[HSE] Mg5BeNiO8 (Immm): mean distance from Be to its 6 nearest neighbours = 1.973 Å